[r2SCAN] Sc8La8SbAsSe12S8Br2(100) slab [P1, triclinic]: surface formation energy = 0.66 J/m^2
[r2SCAN] AlFeSi [I4mm, tetragonal], elements: metals: formation energy E_f of the most favorable swap defect between two different elements = 0.15 eV
[r2SCAN] α-iron disilicide (remark: the magnetic order is undecided): magnetization M = 0.05 μ_B/atom
[r2SCANh] pyrochlore Ta2Hg2O7, neutral O vacancy (VO): total magnetic moment change ΔM upon vacancy formation = 0.00 Bohr magnetons
[r2SCAN] Gd2RbCsO4 [Pmmn, orthorhombic]: shear modulus μ = 42 GPa, Young's modulus (Y) = 108 GPa
[r2SCAN] SrNi2Al3 [Cmcm]: average vacancy-set energy = 1.91 eV
[r2SCAN+rVV10] MgHfSe3 [Fddd], interstitial Ag (remark: in a cell of 20 atoms): partial atomic volume of a single added Ag atom = 7.8 Å^3
[HSE06] IrSi2 [P-3m1, trigonal]: calculated bandgap energy = 0.00 eV
[r2SCAN] PtBa3O4 [P-1, triclinic]: volume = 18.6 A^3/atom
[r2SCAN] InPtSc [P-62m, hexagonal]: volumetric mass density = 10.12 g/cm³, formation energy ΔEcp relative to the most competing phases = -31 meV/atom, energy of cohesion = 5.06 eV/atom, density of states at the Fermi energy = 0.75 per eV per atom
[r2SCAN] Ga2Ni15FeSb2(10-11) slab [R-3m, rhombohedral]: surface formation energy = 1.79 J/m^2
[r2SCAN] TiMn3N4 [Pm-3m, cubic]: shear modulus μ = 144 GPa, Young's modulus (Y) = 354 GPa
[r2SCAN] YGeTe3 [R-3, rhombohedral]: magnetization M = 0.00 μ_B/atom
[r2SCAN+U] FeMnCaO4 [Pnma, orthorhombic]: volume = 10.7 A^3/atom
[band alignment in G0W0 (on r2SCAN's bands)] Cs2MgZnAs2 [P-4m2], (001) surface: E_vac − E_VBM at the G0W0 level = 1.94 eV, electron affinity χ of the lowest-energy surface from G_0W_0 = 0.41 eV
[r2SCAN] Y12ScMg45 [R3m]: bulk modulus K = 43 GPa